DFT results

* Cu2HgSiTeS3 [Cm], (001) surface: r2SCAN surface energy σ 0.3 J/m²
* tetragonal Ag3NOF8 (201) surface [P4/n]: r²SCAN+rVV10 surface energy σ 0.4 J/m²
* cubic Pd3ZnSe4 (211) surface [P-43n]: r2SCAN surface energy σ 0.7 J/m²
* orthorhombic Ga2MoTa8Ge (041) surface [Cccm]: r2SCAN surface energy σ 2.3 J/m²